First-principles data

At the DFT-HSE06 level, the niobium–vacancy complex (Nb_{Hf}–V_{O}) in monoclinic HfO2 [P21/c] (q = +2, S = 1/2, 3-fold coordinated O site with a mean Hf–O distance of 2.08 Å, approximate C1 symmetry) shows a spin population summed over all Hf atoms of 0.17 electrons, a spin population summed over all Nb atoms of 0.56 electrons and a spin population summed over all O atoms of 0.28 electrons.